cubic ZrRhCuIn [F$\bar{4}$3m, #216] by r2SCAN meta-GGA -> formation energy -0.52 eV atom⁻¹
cubic LaMn$_7$O$_{12}$, Sn replacing Mn (4-fold site), 1 in 14 by PBEsol+DMFT -> maximum long-time d-shell magnetic moment in the paramagnetic phase 3.973 μ_B, largest instantaneous d-shell magnetic moment 4.093 μ_B
(11$\bar{2}$0)-oriented hexagonal Ru$_3$Ni surface [P$\bar{6}$m2, #187], 8.0 Å film by EV93 -> E$_{vac}$ − E$_F$ 3.84 eV
tetragonal Cd$_4$AsSe$_2$I [I$\bar{4}$2m, #121], neutral antisite I on the As sublattice, 32-atom cell by r²SCAN+D3(BJ)-ATM -> calculated largest energy gap near the Fermi level 0.764 eV, calculated ε(lowest unoccupied) − ε(highest occupied) 0.000 eV